Calculated properties

At the OFR2 level, CoNi3Te8 in R-3 (remark: doubtful: it includes the strain energy of another functional's geometry) shows a heat of formation of -0.21 eV atom⁻¹.